First-principles data

Q: What does PET-OMat-S (machine-learned potential) give for ordered Ta0.5Nb0.5P in P-6m2 (remark: doubtful: it relaxed to a cell whose proportions differ from the given one's by over 8%)?
A: The bulk modulus K is 177 GPa.